First-principles data

AlN, Tc_Al, charge +2, spin 1, about C3v symmetry, nucleus: N with 4 Al at 1.88 to 1.96 Å, 2.92 Å from the atom with the most spin / r2SCAN on HSE06 geometries / ¹⁴N NQCC: 0.56 MHz / integrated spin magnetization in the atom's Voronoi volume: -0.005 electrons